Computed values

Ni4 Ta1 in I4/m, No. 87 by EAM (force field) → lowest optical-branch frequency at the BZ center (negative for an imaginary mode) 164.5 cm-1
Co1 Ir1 Ni1 V1 in Pmmm, No. 47 by DFT (PBEsol) (remark: without LO-TO splitting) → maximum zone-center phonon frequency (no LO-TO splitting) 256 cm-1
Mo1 Pd7 in P-6m2, No. 187 by hybrid DFT (HSE06) → volume 14.8 A^3/atom
magnesium aluminate spinel in Fd-3m, No. 227 by hybrid DFT (HSE06) (remark: doubtful: the k-mesh, or the interpolation on it, may be too coarse) → E$_{onset}$ (α = 10 μm⁻¹) 7.454 eV
Br6 Ca1 La1 Na1 in P3, No. 143, on the lattice of NaPbLaBr6 by MACE-MPA-0 (machine-learned potential) → G$_{VRH}$ 9.63 GPa, E$_{Hill}$ 25.79 GPa, C11 37.38 GPa, C12 17.84 GPa, C13 24.01 GPa, C33 33.93 GPa
Ba2 Bi1 K1 O5 in Immm, No. 71, -1.5% biaxial strain in the (010) plane, other dimensions held by DFT (r2SCAN) (remark: doubtful) → hole effective mass (harmonic mean over directions) 1.796 m0
LiBi4Ta3O14 in C2/c by DFT (PBEsol) → heat of formation -2.19 eV atom⁻¹
Co1 Ni1 Ti1 in I4mm, No. 107, at 7.5 GPa by MACE-MPA-0 (machine-learned potential) → volume 12.0 A^3/atom
RhC$_6$N$_6$H$_3$ in P-31m, No. 162, -1.2% biaxial strain in the (0001) plane by DFT (PBEsol) → volume 13.6 A^3/atom
W3Al in P4/mmm by MS2 → near-Fermi-level density of states (DOS, window half-width ≈ 0.2 eV) 0.758 states/eV per atom
Cu1 Ga3 Y2 Zn4 in P-4m2, No. 115, -2% biaxial strain in the (100) plane by hybrid DFT (HSE06) → volume 17.6 A^3/atom
Pb2 Se1 Te1, two-dimensional (2D) nanosheet by rMS-RPBEl → hole effective mass (harmonic mean over directions) 0.133 m0